Computed values

LaInGeS4 in P21 | r2SCAN and r2SCAN+rVV10 | refractive indices for light polarised (along b): 2.467 | refractive indices for light polarised (at θ = 57° from z and φ = 0° from x): 2.501 | refractive indices for light polarised (at θ = 33° from z and φ = 180° from x): 2.661
orthorhombic Al₅Sb₃Se₃ in Pmm2, no. 25 | r2SCAN and r2SCAN+rVV10 | refractive indices for light polarised (along a): 2.754 | refractive indices for light polarised (along b): 2.672 | refractive indices for light polarised (along c): 2.731
monoclinic SnAlInF₆ in Cm, no. 8 | r2SCAN and r2SCAN+rVV10 | refractive indices for light polarised (at θ = 12° from z and φ = 180° from x): 1.724 | refractive indices for light polarised (along b): 1.743 | refractive indices for light polarised (at θ = 78° from z and φ = 0° from x): 1.797
orthorhombic BeZn₃O₄ in Pmn2₁, no. 31 | DFT-r2SCAN | refractive indices for light polarised (along a): 1.950 | refractive indices for light polarised (along b): 1.949 | refractive indices for light polarised (along c): 1.969
monoclinic Ta₂FeS₆ in Cm, no. 8 | DFT-r2SCAN | refractive indices for light polarised (along z): 2.497 | refractive indices for light polarised (along b): 3.806 | refractive indices for light polarised (along a): 3.810
Ag2BeGeS4 in I-4 | DFT-r2SCAN | refractive indices for light polarised (across c): 2.566 | refractive indices for light polarised (along c): 2.491
monoclinic MgNa₂GeO₄ in Pc, no. 7 | DFT-r2SCAN | refractive indices for light polarised (at θ = 1° from z and φ = 0° from x): 1.602 | refractive indices for light polarised (along a): 1.613 | refractive indices for light polarised (along b): 1.615
monoclinic ordered Ga₀.₂₅Al₀.₇₅N in Cm, no. 8 | DFT-r2SCAN | refractive indices for light polarised (along c): 2.101 | refractive indices for light polarised (along b): 2.101 | refractive indices for light polarised (at θ = 62° from z and φ = 0° from x): 2.142
orthorhombic C₅H₉ErN₂O₈ in C222₁, no. 20 | DFT-r2SCAN | refractive indices for light polarised (along a): 1.580 | refractive indices for light polarised (along b): 1.617 | refractive indices for light polarised (along c): 1.545
rhombohedral ordered ZnSe₀.₂₅S₀.₇₅ in R3m, no. 160 | DFT-r2SCAN | refractive indices for light polarised (across c): 2.383 | refractive indices for light polarised (along c): 2.378
Mg2TeSe in R3m | r2SCAN and r2SCAN+rVV10 | refractive indices for light polarised (across c): 2.163 | refractive indices for light polarised (along c): 2.158
trigonal ordered MgTe₀.₅S₀.₅ in P3m1, no. 156 | r2SCAN and r2SCAN+rVV10 | refractive indices for light polarised (across c): 2.116 | refractive indices for light polarised (along c): 2.132